Calculated properties

With VASP (HSE06 single points, Freysoldt), we obtain for defect complex of a threefold-coordinated vacancy and an adjacent strontium impurity in HfO2 at Δμ(O) = −4.5 eV a thermal ionisation energy of the first trapped electron of 1.59 eV, an optical detrapping energy of the first captured electron of 2.68 eV, an effective electron correlation energy U of 0.981 eV and a binding energy of 1.96 eV.